Calculated properties

- Tl2PbO4 [Fd-3m, #227], gap: HSE06, wavelength: 193, period: 100, width: 30, height: 150: an index that was given by hand (remark: with an index that was given by hand) 193 nm extinction ratio as a wire-grid polarizer 30.6 dB, wire-grid transmittance T at λ = 193 nm 26 %, film refractive index at 193 nm 2.63, film k at 193 nm 1.90